{"compound": "CoSnF6", "space_group": "R-3, No. 148", "method": "DFT (LDA)", "remark": "doubtful: it relaxed to a cell whose proportions differ from the given one's by over 8%", "ΔHf [eV/atom]": -2.44}